First-principles data

Al$_3$Ga$_3$P$_5$As (#1) was studied in DFT-r2SCAN, where its compression modulus equals 86 GPa.

Within HISS, SrRh$_2$Sn$_2$(100) (#139) (film 8.8 angstroms in thickness) is found to have a near-Fermi-level density of states (DOS, window half-width ≈ 0.2 eV) of 0.359 states/eV per atom.

Within rev-vdW-DF2, Ba2AuO2I (R-3m) (remark: doubtful) is found to have a hole effective mass (harmonic mean over directions) of 4.228 m₀.

RuIr$_2$Si$_2$(0001) (#164) (film 10.2 angstroms in thickness) was studied in vdW-DF-C09, where its near-Fermi-level density of states (DOS, window half-width ≈ 0.2 eV) equals 0.594 states/eV per atom.

Within DFT (LDA), a sheet of Cu2CrS4 (P-42m) (2 layers) is found to have an IP of 5.68 eV.

Within DFT-PBEsol, v$_\text{Al}$ (q = 0) (site 1 of 9) in Pt$_5$NiAl$_9$ (#156) (45-atom simulation cell) is found to have a near-Fermi-level density of states (DOS, window half-width ≈ 0.4 eV) of 0.245 states/eV per atom.

Sn$_3$GeS$_6$SeTe (#8) was studied in DFT-PBEsol, where its cell volume per atom equals 23.6 Å^3/atom.

Within MS-PBEl, the (001) surface of W2Cr (Cmcm) (8.7 Å film) is found to have a vacuum work function of 4.75 eV.